[PBEsol on HSE06 geometries] baddeleyite-type hafnium oxide, Ir-on-Hf substitution (IrHf), charge -2, spin 1/2, about C1 symmetry, nucleus: Hf with 7 O at 2.05 to 2.27 Å and 1 Ir at 2.85 Å, 2.85 Å from the atom with the most spin (remark: hardly checked against measurements for such a metal; this charge is never the stable one; the isotropic part lacks core polarization): isotropic ¹⁷⁷Hf hyperfine coupling a = -4.71 MHz, axial ¹⁷⁷Hf hyperfine coupling b (A∥ = a + 2b) = -0.41 MHz